TiBi₂SrO₆ (P4/mmm, #123) was studied in WC (remark: doubtful: it includes the strain energy of another functional's geometry), where its energy of formation equals -1.18 eV/atom.
Within HSE06@PBE, ordered Ga₀.₇₅Al₀.₂₅P (P-4m2, #115) is found to have a calculated smallest direct gap of 2.334 eV.
ordered Ge₀.₅Si₀.₅O₂ (P2₁, #4) was studied in PBEsol, where its calculated smallest direct gap equals 4.448 eV.
ordered IrGe₀.₅Si₀.₅ (Pmn2₁, #31) (uniaxial strain ∥ [100]: -3%, transverse dimensions constant) was studied in PBEsol, where its density of states within about 0.2 eV of the Fermi level equals 0.412 states/eV per atom, its energy relative to the unstrained cell equals 8.649 meV/atom and its uniaxial stress, positive in tension equals -6.551 GPa.
Within SevenNet-0 (machine-learned potential), ZrSi₂C₃ (P6₃mc, #186) is found to have a shear modulus (Hill average) of 67.18 GPa, a Young's modulus (Hill average) of 180.8 GPa, an elastic constant C11 of 311.9 GPa, an elastic constant C12 of 124.9 GPa, an elastic constant C13 of 125.4 GPa and an elastic constant C33 of 392.5 GPa.
Within PBEsol, beta-TeO₃ (-1.5% (0001) biaxial strain) is found to have a strain normal to the (0001) plane of 0.967 %.
SnHfGe2 (R3m) was studied in PW91 (remark: doubtful: it includes the strain energy of another functional's geometry), where its energy of formation equals -0.01 eV/atom.
Within MACE-MPA-0 (machine-learned potential), ZnHgMg₂O₄ (P4mm, #99) is found to have a lowest optical phonon at the zone centre (negative if imaginary) of 48.28 cm⁻¹.
ordered La₂S₁.₅Te₁.₅ (R3m, #160) was studied in PBE+D3(BJ), where its lowest optical phonon at the zone centre (negative if imaginary) equals 14.53 cm⁻¹.
Within PBEsol, La3AlO6 (Cm) is found to have a volume of 14.3 Å³/atom.
hcp Co (P6₃/mmc, #194) (+1.2% (0001) biaxial strain) was studied in EAM (force field) (remark: without LO-TO splitting), where its top optical phonon equals 362 cm-1.
Within HSE03, HfSi₃C₄ (P3m1, #156) is found to have a calculated smallest direct gap of 1.764 eV.
Within WC, ordered CdSe₀.₂₅Te₀.₇₅ (Pmm2, #25) (-3% (100) biaxial strain) is found to have a hole mass (harmonic mean over directions) of 0.141 m_e.
Within r2SCAN, ordered Mg₀.₅Hg₀.₅Te (R3m, #160) is found to have a lowest optical phonon at the zone centre (negative if imaginary) of 27.93 cm⁻¹.
Sn₂PbBaO₆ (Amm2, #38) was studied in r2SCAN, where its calculated smallest direct gap equals 2.497 eV.
B11 CuTi was studied in PBEsol, where its density of states at the Fermi level equals 0.603 states/eV per atom and its mean Fermi velocity equals 3.789 10⁵ m/s.
Within r2SCAN, HfNbN2 (P4/mmm) (remark: doubtful: it includes the strain energy of another functional's geometry) is found to have an energy of formation of -1.50 eV/atom.
SnHfO₄ (Cmmm, #65) (in the unit cell of GeSnO₄) was studied in HSE06, where its calculated smallest direct gap equals 5.065 eV.
Within LDA, calcite-type GaBO₃ (+3% (10-10) biaxial strain) (remark: doubtful) is found to have a hole mass (harmonic mean over directions) of 1.531 m_e.
A two-dimensional crystal of Al₆Se₅S was studied in rev-vdW-DF2, where its electron affinity equals 4.05 eV.
ordered Ti₀.₅Hf₀.₅O₂ (F-43m, #216) (+1% (001) biaxial strain) was studied in r2SCAN, where its volume equals 27.1 Å³/atom.
Within PBEsol, Ag₃LaBa₂O₆ (P4/mmm, #123) is found to have a volume of 17.2 Å³/atom.
Pb2Ge2Se3Te3 (Cm) (+3% uniaxial strain along [010]) was studied in LDA, where its lattice constant a equals 18.75 Å, its lattice constant b equals 4.177 Å, its lattice constant c equals 6.970 Å, its density equals 7.420 g/cm³, its mean distance to the nearest neighbour equals 2.760 Å and its shortest distance from Te to its first shell of neighbours equals 2.753 Å.
Within PBEsol, Ti4CN3 (Pm-3m) (at 10 GPa) is found to have a lowest optical phonon at the zone centre (negative if imaginary) of 289.2 cm⁻¹.
Within PBEsol, hexagonal-diamond Ge (P63/mmc) (+3.6% biaxial strain in the (0001) plane) (remark: doubtful) is found to have a lowest optical phonon at the zone centre (negative if imaginary) of 49.45 cm⁻¹.
A two-dimensional crystal of MoTiSe₄ was studied in PBEsol, where its calculated band gap equals 0.00 eV.
Within LDA, SnPbAsF (Amm2, #38) is found to have a density of states within about 0.2 eV of the Fermi level of 0.346 states/eV per atom and a mean Fermi velocity of 6.218 10⁵ m/s.
A two-dimensional crystal of ordered Hf₀.₅Zr₀.₅Se₂ (uniaxially strained in-plane by +2.4%, normal to a shortest lattice vector, remaining dimensions unchanged) was studied in HSEsol, where its calculated band gap equals 1.11 eV.
Zr₂SrBaO₆ (Amm2, #38) (+3.6% (001) biaxial strain) was studied in PBEsol, where its calculated band gap equals 2.81 eV.
Within PBEsol, PbBaO₃ (Imma, #74) (initial structure: C2/m) is found to have an energy relative to the Imma structure of 0.00 meV/atom.
A two-dimensional crystal of Bi₂SeTe₂ (in-plane uniaxial ε = -2%, ⊥ shortest lattice translation) was studied in PBE, where its mean electron mass equals 0.10 m_e.
Within PBE, PtNi3 (C2/m) (+1% uniaxial strain along [001], other dimensions held) is found to have a density of states within about 0.2 eV of the Fermi level of 1.583 states/eV per atom, a spin polarisation near the Fermi level of -73.43 %, a largest spin moment on one atom of 0.745 μB, an energy relative to the unstrained cell of 1.296 meV/atom and a uniaxial stress, positive in tension of 3.290 GPa.